Computed values

According to DFT (PBEsol), BiCsF₆KRb [#146] has a ΔE_f of -2.66 eV per atom.
At the DFT (r2SCAN) level, InGaAl2N3Sb [Pm] shows a ΔE_f of -0.47 eV per atom.
At the TPSS level, N₂SSc₃ [#71] (remark: doubtful: it includes the strain energy of another functional's geometry) shows a ΔE_f of -1.90 eV per atom.
At the MACE-MPA-0 (machine-learned potential) level, CsRbCaBrI3 [Imm2] shows a ΔE_f of -1.81 eV per atom.